Computed values

wet-etch step in which aqueous NH2OH, reacting through its O, breaks the Ti-O bond of Ti(OH)3-OTi(OH)3 (cluster model for TiO2), direct mechanism with no adduct intermediate, 3 additional explicit waters, etchant concentration 1 mol/L / B3LYP-D4/C-PCM (remark: this method missed its lab check; rough, as its top isn't a saddle; a lower path may exist; the metal has fewer neighbors than in many solids, so may react far more easily than its film; the metal may hold too few waters; ωB97M-V's barriers on metals are below measured ones; forms with a further bridge, which can be much lower, were left out) / G(top) − G(bottom) at 25 °C for the two points that set the ωB97M-V barrier: 32.3 kJ mol⁻¹
aqueous cleavage of the Si-O bond of Si(OH)3-OH by HF2⁻ with NH4⁺, associative mechanism, 3 additional explicit waters, preformed etchant complex at 1 mol/L / B3LYP-D4/C-PCM (remark: this method missed its lab check) / G(top) − G(bottom) at 25 °C for the two points that set the ωB97M-V barrier: 47.1 kJ mol⁻¹